{"formula": "F2 La1 N2 Ta1", "sg": "No. 36", "xc": "DFT (PBE)", "computed band gap [eV]": 2.34}
{"formula": "C1 O3 Zn1", "sg": "No. 167", "case": "in the CdCO3 lattice", "measured": "unstrained C1 O3 Zn1 (smithsonite, R-3c): refractive index = 1.73 (at 589 nm, mean of highest and lowest indices), size of the birefringence = 0.23 (at 589 nm)", "xc": "DFT (PBE)", "lowest zone-center optical phonon frequency (negative if imaginary) [cm^-1]": -91.02, "relative permittivity εr (electronic contribution, averaged over directions)": 3.546, "polarization-averaged long-wavelength refractive index": 1.883, "double refraction (ne − no)": -0.289}
{"formula": "Al2 As1 Sb1", "sg": "No. 115", "xc": "DFT-LDA", "ΔHf [eV atom⁻¹]": -0.28}
{"formula": "CO2", "sg": "P3221", "case": "at 5 GPa", "xc": "DFT (PBE)", "electron effective mass [m0]": 1.12}
{"formula": "C2 Si1 Sn1", "sg": "No. 186", "case": "biaxially strained by -2.4% in the (0001) plane", "xc": "DFT (PBEsol)", "computed band gap [eV]": 0.80}
{"formula": "Al2 Bi1 O6 Sc1", "sg": "No. 146", "xc": "DFT-LDA", "computed minimum direct energy gap [eV]": 2.764}
{"formula": "B4 N3 Sb1", "sg": "No. 38", "xc": "r2SCAN+rVV10", "ΔHf [eV atom⁻¹]": -0.03}
{"formula": "Mo1 S4 W1", "sg": "No. 187", "xc": "DFT-LDA", "remark": "doubtful: it includes the strain energy of another functional's geometry", "ΔHf [eV atom⁻¹]": -1.11}
{"formula": "Ga2 Se1 Te2", "sg": "No. 166", "xc": "rev-vdW-DF2", "calculated density [g/cm3]": 6.282, "mean nearest-neighbour distance [angstrom]": 2.756, "a [angstrom]": 3.999, "lattice constant c [angstrom]": 27.11, "average distance from the Ga site to its 6 nearest neighbors [angstrom]": 2.792}
{"formula": "Ba1 O6 Zr3", "sg": "No. 123", "xc": "PBE+U", "mean density of states in a window of roughly ±0.2 eV centred on EF [states/eV per atom]": 0.533}
{"formula": "α-CsPbI3", "xc": "DFT (PBE)", "computed minimum direct energy gap [eV]": 1.490}
{"formula": "Al1 Bi2 O6 Sc1", "sg": "No. 123", "xc": "DFT (PBE)", "computed band gap [eV]": 0.81}
{"formula": "AsSb3", "sg": "Cm", "case": "+1% biaxial strain in the (100) plane, other dimensions held", "xc": "rVV10", "mean nearest-neighbour distance [angstrom]": 2.785, "d_min(As–first shell) [angstrom]": 2.708, "distance from arsenic to the furthest atom in its first coordination sphere [angstrom]": 2.797}
{"formula": "O3 Te3 W2", "sg": "No. 65", "xc": "PET-OMAD-S (machine-learned potential)", "remark": "without LO-TO splitting", "highest phonon wavenumber at q = 0 (without LO–TO splitting) [cm^-1]": 718}
{"formula": "Cu3Au-type ZrIr3", "xc": "DFT (PBEsol)", "mean density of states in a window of roughly ±0.2 eV centred on EF [states/eV per atom]": 0.712, "Fermi velocity averaged over the Fermi surface [10⁵ m/s]": 4.997}
{"formula": "SnTe", "sg": "R3m", "measured": "SnTe (cubic, Fm-3m): density = 6.5 g/cm³ (298 K)", "xc": "DFT (PBEsol)", "a [angstrom]": 4.437, "lattice constant c [angstrom]": 10.87, "calculated density [g/cm3]": 6.619, "mean nearest-neighbour distance [angstrom]": 3.128}
{"formula": "Se1 Te1 W1", "sg": "No. 186", "case": "biaxially strained by -0.75% in the (0001) plane", "xc": "r2SCAN+D3(BJ)", "energy relative to the unstrained structure [meV per atom]": 1.600, "mean in-plane stress (negative in compression) [GPa]": -1.519}
{"formula": "Ba1 C1 F2 O3 Zn1", "sg": "No. 176", "xc": "DFT (PBEsol)", "electron effective mass [m0]": 0.53}
{"formula": "Ir1 O5 W1", "sg": "No. 38", "xc": "vdW-DF", "mean density of states in a window of roughly ±0.2 eV centred on EF [states/eV per atom]": 0.273}
{"formula": "C3 Hf2 Ta1", "sg": "No. 164", "xc": "revTPSS", "remark": "doubtful: it includes the strain energy of another functional's geometry", "ΔHf [eV atom⁻¹]": -1.03}
{"formula": "F8 Sn1 Ti1", "case": "2D sheet, strained +2% along both in-plane axes", "xc": "DFT (PBE)", "electron affinity (EA) [eV]": 6.71}
{"formula": "Mo3 S6 Se2 W1", "sg": "No. 156", "xc": "PBE+D3(BJ)", "calculated density [g/cm3]": 6.366, "mean nearest-neighbour distance [angstrom]": 2.423, "a [angstrom]": 3.180, "lattice constant c [angstrom]": 24.49, "average distance from the W site to its 6 nearest neighbors [angstrom]": 2.413}
{"formula": "C1 Mo1", "sg": "No. 216", "measured": "C1 Mo1 (hexagonal): density = 9150 kg/m³", "xc": "DFT-LDA", "calculated density [g/cm3]": 7.242, "mean nearest-neighbour distance [angstrom]": 2.003, "a [angstrom]": 4.626, "average distance from the Mo site to its 4 nearest neighbors [angstrom]": 2.003}
{"formula": "O4 Si1 Zn2", "sg": "No. 139", "xc": "DFT (PBE)", "electron effective mass [m0]": 0.28}
{"formula": "wurtzite AlN", "sg": "P63mc", "xc": "r2SCAN meta-GGA", "remark": "doubtful: it includes the strain energy of another functional's geometry", "energy difference ΔE with respect to the zincblende phase [meV per atom]": -24.95}
{"formula": "Cd1 S1", "sg": "No. 187", "xc": "PBE+D3+SOC", "mean density of states in a window of roughly ±0.4 eV centred on EF [states/eV per atom]": 0.179}
{"formula": "Cu1 In1 Te2", "sg": "No. 12", "case": "biaxially strained by -1% in the (100) plane", "measured": "unstrained Cu1 In1 Te2 (chalcopyrite, I-42d): density = 6.1 g/cm³", "xc": "DFT (PBE)", "a [angstrom]": 7.238, "unit-cell edge length b [angstrom]": 4.108, "lattice constant c [angstrom]": 7.131, "calculated density [g/cm3]": 7.187, "mean nearest-neighbour distance [angstrom]": 2.854, "d_min(In–first shell) [angstrom]": 3.044}
{"formula": "Ca1 I4 Li2", "sg": "No. 111", "xc": "HSE06 hybrid DFT", "computed band gap [eV]": 5.05}
{"formula": "Fe1 Ir1 Mn2", "sg": "No. 225", "case": "-1% axial strain in the [001] direction", "xc": "DFT (PBEsol)", "total magnetic moment per atom [μB/atom]": 1.76}
{"formula": "Ge1 O8 Si3", "sg": "No. 5", "case": "-2% axial strain in the [001] direction", "xc": "SCAN", "computed minimum direct energy gap [eV]": 5.410}
{"formula": "pyrite-type PtBi2", "xc": "DFT (PBEsol)", "mean density of states in a window of roughly ±0.4 eV centred on EF [states/eV per atom]": 0.408}
{"formula": "C2 Ge1 Zn1 Zr4", "sg": "No. 187", "xc": "DFT (PBE)", "a [angstrom]": 3.325, "lattice constant c [angstrom]": 14.07, "calculated density [g/cm3]": 6.495, "mean nearest-neighbour distance [angstrom]": 2.464}